Simulation summary

Within PBE, the (10-10) surface of MgZnO2 [R-3m] (4.4 Å film) is found to have an EA of 3.28 eV.
Within PBEsol, the (001) surface of RhGe [Pnma] (6.5 Å film) is found to have a D(E) averaged from about 0.2 eV below to about 0.2 eV above E_F of 0.349 states/eV per atom.
Within LDA, intermetallic CoRu [P4/mmm, no. 123] (remark: doubtful) is found to have a largest local magnetic moment (spin contribution) of 0.001 Bohr magnetons.
A 2D sheet of InAlS3 (indium aluminum sulfide) [Cm, no. 8] (layer count 1) was studied in PBEsol+D3(BJ), where its calculated band gap E_g equals 1.28 eV.
Within PBEsol, CsRbPb2Sn2O7 [P3, no. 143] is found to have a V/N of 22.1 Å3/atom.
Within PET-MAD-S 1.6 (machine-learned potential), Ga2NP [R3m] is found to have an E_f of -0.31 eV atom⁻¹.
A 2D sheet of CuGaI4 (copper gallium iodide) [C2/m, no. 12] (layer count 1) was studied in PBE+D3(BJ), where its electron work function equals 4.96 eV.
A neutral missing Se atom (site 2 of 4) in TaTi3Se8 (tantalum titanium selenide) [P-3m1, no. 164] (36-atom cell, μ_i = μ_i(pure element)) was studied in PBE+D3(BJ), where its ΔE_f equals 2.42 eV.
InGaAlAs3 [P3m1] was studied in MACE-MPA-0+D3(BJ) (machine-learned potential) (remark: without LO-TO splitting), where its highest Γ-point phonon frequency equals 347 cm-1.
Within PET-MAD-S 1.6 (machine-learned potential), K2TaNbO6 (potassium tantalum niobium oxide) [Fm-3m, no. 225] is found to have a V/N of 12.8 Å3/atom.
ordered Hf0.5Ti0.5Si2 [P2_1/m, no. 11] was studied in PBEsol, where its V/N equals 14.9 Å3/atom.
Mn substituting for Al (site 2 of 2) in BiRuAl2O6 [R3] (12.5% Mn) was studied in PBEsol (remark: doubtful), where its D(E) averaged from about 0.4 eV below to about 0.4 eV above E_F equals 0.344 states/eV per atom and its spin polarization near E_F equals -51.38 %.